First-principles data

hybrid DFT (HSE06) run on Pt2Pd7 in P-31m, neutral Pt vacancy, 27-atom cell finished: DOS near EF (about ±0.4 eV) = 1.175 states/eV per atom
rVV10 run on germanium disulfide in P42/nmc, Ge-site Si (Si_Ge), 1 in 8 finished: substitutional energy = -0.87 eV
HSEsol run on Heusler MnCo2Si, Si-site As (As_Si), 1 in 8 finished: DOS near EF (about ±0.4 eV) = 0.237 states/eV per atom, spin polarization ratio near the Fermi energy = 42.22 %, total spin magnetic moment of the cell = 41.26 Bohr magnetons, largest atomic spin magnetic moment = 3.493 Bohr magnetons
HSEsol run on Y2IrAl3 in P63/mmc, Ca substituting for Y, 1 in 12 finished: DOS near EF (about ±0.4 eV) = 0.281 states/eV per atom
vdW-DF-cx run on lanthanum zinc arsenide (LaZnAs2), film with its surfaces parallel to the (100) planes, about 8 Å thick (on the ordered crystal's own axes), with Ag for the outermost Zn finished: WF = 3.79 eV
OFR2 run on HfZrAsP in P63mc, Zr-site Ti (Ti_Zr), 1 in 8 (remark: doubtful: it includes the strain energy of another functional's geometry) finished: substitutional energy = 0.69 eV
hybrid DFT (HSE06) run on barium strontium bismuth oxide (BaSrBi4O12) in C2/m finished: theoretical band gap = 2.71 eV
SevenNet-0 (machine-learned potential) run on matlockite-type cerium oxychloride, neutral Li interstitial (Li_i), 24-atom cell, from the pure elements finished: E_form = 1.25 eV